1. (110)-oriented NaCl-type CaSe surface, t$_{film}$ = 6.3 Å: revTPSS ionization potential 4.00 eV